Within HSE, a film with its surfaces parallel to the (10-10) planes of AlSiO$_3$ (film thickness ~8 Å, plane indexed on the ordered lattice) is found to have a calculated band gap of 5.1 eV.
Within HSE, the (10-10) surface of Pd2Au3CuSn6 [P-3m1] (10.9 Å film) is found to have a calculated band gap of 0.0 eV.
Within GGA-PBEsol, the (11-20) surface of Ta4GaGeC2 [P-6m2] (6.3 Å film) is found to have a calculated band gap of 0.0 eV.
La4Y3AlO12 [P-1] was studied in HSE, where its calculated band gap equals 5.9 eV.
tetragonal Fe$_5$Co$_4$Ni [P4/m] was studied in HSE, where its calculated band gap equals 0.0 eV.
Within HSE, the monoclinic AuZn$_5$ (010) surface [P2$_1$/m] (4.0 Å thick) is found to have a calculated band gap of 0.0 eV.
Within mBEEF, the orthorhombic AuAsTe (010) surface [Pnma] (9.0 Å thick) (remark: doubtful: the gap is so narrow that the bands may be crossed or inverted) is found to have a calculated band gap of 0.1 eV.
Within r²SCAN, the orthorhombic Pd$_3$Te$_2$ (110) surface [Cmcm] (14.8 Å thick) is found to have a calculated band gap of 0.0 eV.
Within HSE12s, Y5GaAl4 [P4/mmm] is found to have a calculated band gap of 0.0 eV.
The (100) surface of Ba2MgBi2 [Cmc21] (7.5 Å film) was studied in HSE, where its calculated band gap equals 0.4 eV.
the orthorhombic MgZn$_4$Se$_4$Te (100) surface [Imm2] (8.2 Å thick) was studied in HSEsol, where its calculated band gap equals 2.5 eV.
Within optB88-vdW, monoclinic Sr$_4$As$_3$PF$_4$ [Cm] is found to have a calculated band gap of 0.0 eV.